First-principles data

| Crystal | Symmetry | Case | Functional | Remark | Result |
|---|---|---|---|---|---|
| SrB2C2 | P4/mbm | (100) surface, 10.8 Å film | HSE06 | doubtful: it includes the strain energy of another functional's geometry | surface formation energy 1.94 J m⁻² |
| wolframite-type MgMoO4 | P2/c | Ga substituting for Mo, 1 in 4 | r2SCAN | - | substitutional energy 7.43 eV |
| Sn4GaMg3 | Pmmm, orthorhombic | substitutional Si on the Ga site, substituted fraction x = 1/4 | r2SCAN | doubtful: the k-mesh, or the interpolation on it, may be too coarse | cell parameter a 4.168 Å; b lattice parameter 4.760 Å; c-axis lattice parameter 9.349 Å; average of the 12 shortest interatomic distances from the doping site 3.179 Å |
| Ta2WB2 | P4/mbm | (100) surface, 12.1 Å film | vdW-DF3-opt1 | - | density of states within about 0.2 eV of the Fermi energy 0.480 states/eV per atom |
| A15 Ta3Au | Pm-3n | - | optB86b-vdW | - | density of states within about 0.4 eV of the Fermi energy 1.125 states/eV per atom |
| AlCoTi | Cmcm, orthorhombic | neutral Al monovacancy, relative to the pure elements, supercell of 36 atoms | BEEF-vdW | doubtful: it includes the strain energy of another functional's geometry | E_form 3.00 eV |
| FeSrO2Cl(010) slab | C2/m, monoclinic | 7.8 Å thick | HSE06 | not the ground state | conduction band minimum below the vacuum level 2.75 eV |
| Zn6Ag3Au2(100) slab | C2/m, monoclinic | 12.5 Å thick | HSE06 | doubtful: it includes the strain energy of another functional's geometry | surface formation energy 0.76 J m⁻² |
| Al6Co3RhRu2 | Pm, monoclinic | neutral Al-on-Ru antisite defect (site 1 of 2), relative to the pure elements, supercell of 36 atoms | r2SCAN+rVV10 | doubtful: it includes the strain energy of another functional's geometry | E_form 1.40 eV |
| TiZr3O8 | Immm, orthorhombic | - | PBEsol | - | static dielectric constant κ 71.4 |
| CuSr2O2Cl2 | I4/mmm, tetragonal | substitutional Te on the Cl site, substituted fraction x = 1/10 | r2SCAN | doubtful | density of states within about 0.4 eV of the Fermi energy 0.185 states/eV per atom |
| Sc3RhGa2 | P4/mmm | (110) surface, 4.6 Å film | PBEsol | - | surface formation energy 1.47 J m⁻² |
| PtS2 | Pbca, orthorhombic | two-dimensional (2D) nanosheet, layer count 3 | LDA | - | conduction band minimum below the vacuum level 4.36 eV |
| ZrFe5Ga7 | C2 | neutral Ga vacancy (next to 4 Fe and 6 Ga), 26-atom cell | HSE06 | - | density of states within about 0.4 eV of the Fermi energy 0.313 states/eV per atom; near-E_F spin polarization -20.50 %; net magnetic moment of the simulation cell (spin only) 26.01 μB; largest on-site spin moment 3.014 μB |
| VZrO4 | P2/c, monoclinic | neutral vanadium monovacancy, 24 atoms per supercell | r2SCAN+rVV10 | - | net magnetic moment of the simulation cell (spin only) 1 μB; largest on-site spin moment 0.361 μB |
| Ir8Mn | I4/mmm, tetragonal | substitutional Ru on the Ir site (next to 10 Ir and 2 Mn), substituted fraction x = 1/24 | PET-OMat-S (machine-learned potential) | - | substitutional energy -0.01 eV |
| Zn6Ca2Si3 | P31m, trigonal | - | PBEsol | - | cell parameter a 7.403 Å; c-axis lattice parameter 4.069 Å |
| InCuAg4(110) slab | P4/mmm, tetragonal | 4.2 Å thick | HISS | - | work function 4.33 eV |
| FeMgRbCsH6 | P3m1, trigonal | - | PET-OMat-S (machine-learned potential) | - | volume 16.3 Å³/atom |
| AgCu7 | P2/m | Au substituting for Cu (site 5 of 5), 1 in 28 | HSE06 | - | density of states within about 0.4 eV of the Fermi energy 0.220 states/eV per atom |
| In6N5As | P3m1 | neutral In vacancy (site 2 of 6), 36-atom cell, from the pure elements | r2SCAN | doubtful: two programs disagree under PBEsol | E_form 0.00 eV |
| Cd4SSe3 | C2/m | neutral H interstitial, 32-atom cell, from the pure elements | r2SCAN | - | E_form 0.77 eV |
| MgBa5(110) slab | C2/m, monoclinic | 8.3 Å thick | mBEEF | - | density of states within about 0.2 eV of the Fermi energy 1.472 states/eV per atom |
| Fe2LaBa3O9 | P-3m1, trigonal | neutral Fe monovacancy, 30 atoms per supercell | PBEsol+SOC | - | density of states within about 0.4 eV of the Fermi energy 0.534 states/eV per atom; net magnetic moment of the simulation cell (spin only) 9.921 μB; largest on-site spin moment 2.338 μB; max. abs. orbital moment on a single atom 0.007 μB |